Crystal & Case & Theory & Remark & on-site spring constant k_min of potassium in the most compliant direction [eV/Å²] & Intermediate principal on-site spring constant k_mid of potassium [eV/Å²] & K self-force constant along the stiffest principal axis [eV/Å²] \\
\hline
3C-SiC & point defect K_Si, defect charge +1, spin magnetic moment 2 μ_B & PBEsol & one k-point may split these falsely by several percent & 7.1 & 8.5 & 10.0 \\